{"formula": "monoclinic HfO2", "sg": "P21/c", "case": "Sr on Hf's site next to Ta on Hf's site, in its lowest form at each charge", "xc": "HSE06", "remark": "the supercell may bias an open shell's anisotropy; not checked against measurements", "dE_f/dε for biaxial strain in the (001) plane, tension positive, q = 0 [meV/%]": -163, "∂E_form/∂ε for [100] uniaxial loading with free lateral relaxation, tensile strain positive, charge 0 [meV/%]": -30}
{"formula": "gas-phase dissociative ionization e⁻ + Hf(OMe)4(OMe2) → Hf(OMe)3(OMe2) + OCH3⁺ (rearranged) + 2 e⁻", "xc": "B2GP-PLYP-D3(BJ)//ωB97X-D3(BJ)", "remark": "not checked against measurements", "thermochemical onset at 0 K [eV]": 12.39}
{"formula": "reaction Pt(CH3)3(Cp)* → Pt(CH3)2(Cp)* + CH3* on Si-terminated PtSi(011) (axes b < a < c) precovered with 3.8 N(CH3)2 per nm²", "case": "surface cell area 1.58 nm²", "xc": "harmonic transition-state theory on r2SCAN+rVV10//rev-vdW-DF2", "remark": "the same calculation in rev-vdW-DF2 missed its lab check on clean surfaces' barriers; may be too fast, as any rise to the separated fragments isn't counted", "log10 of the forward rate constant in s⁻¹ at 200 °C": 2.6, "log10 of the forward rate constant in s⁻¹ at 300 °C": 4.3, "log10 of the forward rate constant in s⁻¹ at 400 °C": 5.5, "log10(sr) at 300 °C, with sr the reactive sticking coefficient without blocking by the layer": -9.0}
{"formula": "pre-reaction complex of the gas-phase protolysis GaClF₂ + HCl → GaCl₂F + HF", "case": "spin singlet", "xc": "ωB97M-V//ωB97X-D3(BJ)", "remark": "not checked against measurements", "H_rel (298 K, separated reactants as zero) [kJ mol⁻¹]": -40.1}
{"formula": "hydrogen-passivated (2×1) reconstruction of the germanium (001) surface, outside the reaction site", "case": "reaction B(C2H5)2* → BH(C2H5)* + C2H4(g) (β-hydride elimination; the group's β H atom goes to the B atom that bore the alkyl) at the two atoms of one dimer (Ge-B(C2H5)2 and Ge-H), 2.56 nm² surface cell", "xc": "ωB97M-V//r2SCAN+rVV10", "remark": "not checked against measurements; a lower path may exist; no saddle was found", "ΔE‡ [eV]": 1.66}
{"formula": "the reaction Si2H6* → 2 SiH3* on Ni-terminated δ-Ni2Si(100) (axes b < a < c) precovered with 2.9 PF3 per nm²", "case": "1.05 nm² cell", "xc": "rev-vdW-DF2", "remark": "not checked against measurements; the layer rearranges into a higher form than its reference, and a lower one may exist; it may split as it lands", "surface reaction energy ΔE, each adsorbate in its own cell [eV]": -0.57}
{"formula": "intermediate formed when ReCl₅ undergoes gas-phase ligand exchange with Al(CH₃)₃ to yield Re(CH₃)Cl₄ and Al(CH₃)₂Cl", "case": "triplet, both the breaking and the forming bonds present", "xc": "PW6B95-D3(BJ)//ωB97X-D3(BJ)", "remark": "not checked against measurements; strong spin-orbit coupling is left out", "H_rel (298 K, separated reactants as zero) [kJ mol⁻¹]": -101.7}
{"formula": "vapor-phase conversion of WH₃Br₂ and AlH₃ into WH₄Br and AlH₂Br by exchange of ligands", "xc": "ωB97X-D3(BJ)", "first reactant's reacting W–Br bond length [Å]": 2.37, "Mayer's bond order for the reacting tungsten-bromine bond in the first-listed reactant": 1.20, "first reactant's Hirshfeld charge on tungsten [e]": 0.35, "second reactant's reacting Al–H bond length [Å]": 1.59, "Mayer bond order of the reacting Al-H bond in the second reactant": 0.95, "Al Hirshfeld charge (reactant 2) [e]": 0.49}
{"formula": "Ti substituting for Si at the coincidence interface of tetragonal MoSi2(110) with Ti-terminated TiN(111)", "case": "substituting at the most open Si lattice site, areal density one solute per 0.71 nm², 4:9 cell matching, rotation angle 0.1°, TiN in-plane strains of 0.9% and 0.6%", "xc": "r2SCAN", "remark": "not checked against measurements; an idealized interface, with no sites tried inside the TiN", "E_seg relative to a substitutional site in bulk MoSi₂ (negative if bound) [eV]": -0.52}
{"formula": "aqueous-phase [Bi(C₂HO₄)(H₂O)₆]2+", "case": "dodecahedral, singlet, ligand bound by 2 carboxyl O, protonated at carboxyl O; ligand, in any protonation state: oxalate", "xc": "B3LYP-D4/C-PCM with no outer waters", "maximum harmonic vibrational wavenumber [cm-1]": 3820}
{"formula": "oxygen interstitial near the heterointerface of an amorphous ZrO₂ film on amorphous Al₂O₃", "case": "a-Al₂O₃, 0.2 Å from interface 2, neighbours 1 Al + 1 O + 2 Zr at q = 0, 1 Al + 2 Zr at q = -2", "xc": "HISS", "remark": "one site in one model; not converged with the cell's size; the same calculation in HSE06 missed its lab check", "effective correlation energy U_eff at charge state -1 [eV]": -0.83}
{"formula": "bare tetragonal SrTiO3(001), SrO-ended", "case": "ordered monolayer of the phosphonic acid C6H7O3P (R-PO(OH)2 → RPO3H* + H*, R = phenyl, H* on a surface anion), molecules packed at 4.95 per nm², 3 to a cell", "xc": "BEEF-vdW on rev-vdW-DF2 geometries", "remark": "not checked against measurements", "reaction energy per molecule relative to the uncoated surface and gas-phase molecules (negative = favorable) [eV]": -2.34}
{"formula": "CH₃OH* dissociation into CH₃* and OH* on Ru(101̄5) with 8.9 preadsorbed CO per nm²", "case": "surface cell area 1.35 nm²", "xc": "optB88-vdW//rev-vdW-DF2", "remark": "the same calculation in rev-vdW-DF2 missed its lab check on clean surfaces' barriers; the layer rearranges into a higher form than its reference, and a lower one may exist; the search may have missed a lower arrangement of the layer", "energy barrier for the surface reaction from the adsorbed initial state [eV]": 1.50, "activation energy of the reverse reaction from the separately adsorbed products [eV]": 1.79, "transition-state energy referenced to the vapor-phase reactant [eV]": 0.55, "difference in gas-referenced transition-state energy between the covered and clean surfaces (covered − clean) [eV]": 0.38}
{"formula": "monoclinic ZrO₂(1̄11) hydroxylated with 2.3 terminal and 2.3 bridging OH plus 2.3 H₂O per nm²", "case": "etch step HF(g) → F (on 1 Zr) + H (on 1 O) (HF splitting its H-F bond, starting over Zr and O), 1.33 nm² surface cell", "xc": "transition-state theory on rev-vdW-DF2//r2SCAN+rVV10", "remark": "not checked against measurements", "log10(k/s⁻¹) for barrier crossing from the adsorbed state at 25 °C": 11.6, "log10(k/s⁻¹) for barrier crossing from the adsorbed state at 250 °C": 12.0, "log10(k/s⁻¹) for barrier crossing from the adsorbed state at 600 °C": 12.2}
{"formula": "orthorhombic tantalum(V) nitride", "case": "Re atom occupying a Ta lattice site, 8f site, 6-fold N coordination, ⟨d⟩ = 2.09 Å", "xc": "DD-RSH-CAM", "nearest-neighbour distance dNN of Re (neighbour: N), charge +2 [Å]": 1.73, "off-centre displacement of the Re atom at charge +2 [Å]": 0.14, "nearest-neighbour distance dNN of Re (neighbour: N), charge +1 [Å]": 1.72, "off-centre displacement of the Re atom at charge +1 [Å]": 0.13, "nearest-neighbour distance dNN of Re (neighbour: N), charge 0 [Å]": 1.91, "off-centre displacement of the Re atom at charge 0 [Å]": 0.06}
{"formula": "Si (001) (2×1 phase, H-capped elsewhere)", "case": "band of the antisymmetric Si-H stretch of SiH3 bonded to Si (2 modes per cell) at the reacting site after the step SiH3Cl(g) → SiH3* + Cl* (at the two atoms of one dimer (bare Si and bare Si)), cell area 2.4 nm²", "xc": "PBEsol", "remark": "not checked against measurements; the product may have lower forms; rough, from few k-points", "absolute IR intensity A per cell (E ∥ surface, both directions summed) [km/mol]": 140}
{"formula": "Sc,V-codoped polar orthorhombic HfO₂ (Pca2₁) with 3.12% Sc and 3.12% V on the cation sites", "case": "σ = 0, single SQS configuration, Hf₃₀ScVO₆₄", "xc": "r2SCAN+rVV10", "remark": "not checked against measurements", "Hill-averaged bulk modulus [GPa]": 205, "arithmetic mean of the Voigt and Reuss shear moduli [GPa]": 112}
{"formula": "Ni substituting for Al at the Σ9 (221)[1-10] symmetric tilt grain boundary in CsCl-type RuAl", "case": "3.75 solute atoms per nm²", "xc": "LAK + Landauer transport", "remark": "the same calculation in r2SCAN missed its lab check on pure metals' clean boundaries; may not be converged", "ΔγGB (specific resistance change from the clean GB) [fΩ m²]": 0.537, "resistance-area product [fΩ m²]": 1.44, "mean electron reflection probability [%]": 66.4, "ballistic Landauer conductance per unit area [×10¹⁵ S/m²]": 0.4621}
{"formula": "(112̄0) face of 4H-SiC, initially bare, after uptake of 7.5 F per square nanometre", "case": "1.07 nm² surface cell", "xc": "r2SCAN+rVV10", "mean Bader charge of added F bonded to 1 Si [e]": -0.87, "mean length of the F-Si bonds formed by added F with Si coordination number 1 [Å]": 1.590}
{"formula": "amorphous In-Ga-Zn oxide (In:Ga:Zn = 2:1:2)", "case": "O atom (neighbours Zn at 1.90 Å (which has 3 O), Zn at 1.99 Å (4 O), Zn at 2.03 Å (5 O), In at 2.40 Å (5 O); 2.14 Å from the defect) at an O vacancy with one H 3.8 Å away (charge 0; as H on metal; the missing O was bonded to 2 In and 1 Zn; the metals nearest to the vacant site are Zn at 1.6 Å, Ga at 1.8 Å, Zn at 2.2 Å, Zn at 3.1 Å and In at 3.1 Å)", "xc": "LAK on r2SCAN geometries", "remark": "not checked against measurements; a learned potential made the glass; this form is never the stable one in HSE06", "isotropic component of the ¹⁷O hyperfine tensor [MHz]": -33.7, "principal ¹⁷O hyperfine coupling constant of smallest magnitude [MHz]": -23.0, "intermediate-magnitude principal value of the ¹⁷O hyperfine tensor [MHz]": -23.3, "¹⁷O hyperfine coupling Azz (largest-magnitude principal value) [MHz]": -54.9}
{"formula": "bilayer of GaSe-type GaInSe2 (Se-In-Ga-Se from the bottom) on SnSe2 midway between AbC AbbA and AbC BccB stacking", "case": "stacking listed bottom to top, anions in uppercase, layers strained to a common in-plane lattice constant", "xc": "optB86b-vdW", "remark": "not checked against measurements", "potential step ΔV (upper minus lower vacuum) [mV]": 297.5}
{"formula": "an As vacancy near the interface of Al2O3 on As-terminated In0.5Ga0.5As(001)", "case": "9.7 Å into the In0.5Ga0.5As from interface 1, the upper As-terminated (001) face of In0.5Ga0.5As against Al2O3, at a site bonded to 2 Ga + 2 In", "xc": "HSE06", "remark": "one site in one model; one charge is only metastable; this method missed its lab check", "ε(+2/+1) − E_VBM, a-Al₂O₃ [eV]": 3.48, "Ec − E(+2/+1), amorphous Al₂O₃ [eV]": 1.96, "ε(+1/0) − E_VBM, In₀.₅Ga₀.₅As [eV]": 0.76, "thermodynamic transition level (+1/0), energy below the conduction band edge of In₀.₅Ga₀.₅As [eV]": -0.24, "ε(+1/0) − E_VBM, a-Al₂O₃ [eV]": 4.82, "Ec − E(+1/0), amorphous Al₂O₃ [eV]": 0.62}
{"formula": "luzonite Ga₃AlAs₄", "sg": "P4̄3m", "case": "Ni atom occupying an Al lattice site, alloy with ordered site occupancies, growth conditions best suited to forming the defect, μ_Ni − μ_Ni(elemental) = -0.36 eV, μ_Al − μ_Al(elemental) = -1.02 eV", "xc": "r2SCAN with HSE06 band edges", "remark": "not converged with the cell's size; not checked against measurements", "defect formation energy ΔHD,q (q = +1, EF = EV) [eV]": 1.66}
{"formula": "the aqueous cleavage of the Si-O bond of Si(OSiH3)F2-OSiH3 (a cluster model of SiO2) by OH⁻", "case": "1 further explicit water, etchant at 1 mol/L, associative path", "xc": "DLPNO-CCSD(T)/CBS//B3LYP-D4 plus ωB97M-V/SMD solvation", "remark": "this method missed its lab check; with so few waters the barrier may be far off", "Gibbs free energy barrier at 25 °C (largest rise from the reactants or any preceding minimum) [kJ mol⁻¹]": 63.3, "log10 of the pseudo-first-order Eyring rate constant per bond in s⁻¹ at 25 °C and 1 mol/L etchant": 1.7}